First-principles data

formula  case  theory  remark  energy barrier for migration along [2-1-10] of the pair formed by Ar on a Ru site and a Ru vacancy [eV]  energy barrier for migration along [01-10] of the pair formed by Ar on a Ru site and a Ru vacancy [eV]
Ar diffusion along the coincidence interface of Ru(0001) with Ti-terminated TiN(111)  16:13 coincidence cell, rotation angle 13.9°, TiN strained by 0.3% and 0.3%  RPBE  the same calculation in r2SCAN missed its lab check; an idealized interface  3.04  3.04